{"compound": "Zr₄NbCN₄", "space_group": "R3̄m, No. 166", "system": "Nb_Zr× (next to 6 N), 30-site supercell", "method": "HSE06 hybrid DFT", "density of states within about 0.4 eV of the Fermi energy [states/eV per atom]": 0.223}
{"compound": "La₅Si₂Sb", "space_group": "Fmmm, No. 69", "method": "optB88-vdW", "remark": "doubtful: the cells may differ in a second way, such as a distortion that only some of them made, so their differences needn't come from the stated change", "density of states within about 0.4 eV of the Fermi energy [states/eV per atom]": 1.223}
{"compound": "silver copper iodide (AgCu₂I₄)", "space_group": "I4̄, No. 82", "system": "Cu_Ag×, 35-site supercell", "method": "DFT (PBEsol)", "density of states within about 0.4 eV of the Fermi energy [states/eV per atom]": 0.690}
{"compound": "ZrTi₃Ru₂ intermetallic", "space_group": "P4/mmm, No. 123", "system": "Mg_Ti (13-fold site), substitution level 1/12", "method": "HISS", "density of states within about 0.4 eV of the Fermi energy [states/eV per atom]": 0.464}
{"compound": "Pd₄Pt₄Sn intermetallic", "space_group": "I4/mmm, No. 139", "method": "optPBE-vdW", "density of states within about 0.4 eV of the Fermi energy [states/eV per atom]": 1.097, "excess enthalpy over a mechanical mixture of I4/mmm Pd₈Sn and I4/mmm Pt₈Sn [meV/atom]": 7.039}
{"compound": "IrRh₆Zn intermetallic", "space_group": "P4/mmm, No. 123", "system": "Zn_Rh× (next to 2 Ir, 8 Rh and 2 Zn), 32-site supercell", "method": "DFT-LDA", "density of states within about 0.4 eV of the Fermi energy [states/eV per atom]": 1.111}
{"compound": "Nb₅WSn₂ intermetallic", "space_group": "P4̄m2, No. 115", "method": "BEEF-vdW", "density of states within about 0.4 eV of the Fermi energy [states/eV per atom]": 0.998}
{"compound": "Li₃Ca₃Zn₅Sn intermetallic", "space_group": "Imm2, No. 44", "method": "rVV10", "density of states within about 0.4 eV of the Fermi energy [states/eV per atom]": 0.496}
{"compound": "YGa₅Al intermetallic", "space_group": "P4/mmm, No. 123", "system": "Ga_Y×, 28-site supercell", "method": "DFT (PBEsol)", "density of states within about 0.4 eV of the Fermi energy [states/eV per atom]": 0.396}
{"compound": "Ir₄SeO₇", "space_group": "R3̄, No. 148", "system": "short dopant–dopant distance", "method": "HSE06 hybrid DFT", "density of states within about 0.4 eV of the Fermi energy [states/eV per atom]": 0.473}
{"compound": "hafnium telluride (Hf₅Te₄)", "space_group": "I4/m, No. 87", "system": "Re_Hf (12-fold site), substitution level 1/15", "method": "r2SCAN meta-GGA", "density of states within about 0.4 eV of the Fermi energy [states/eV per atom]": 0.542}
{"compound": "lanthanum platinum indium germanide (La₂Pt₃InGe₄)", "space_group": "P4̄m2, No. 115", "system": "Vac_Ge× (site 3 of 3), 30-site supercell", "method": "HSE06 hybrid DFT", "density of states within about 0.4 eV of the Fermi energy [states/eV per atom]": 0.320}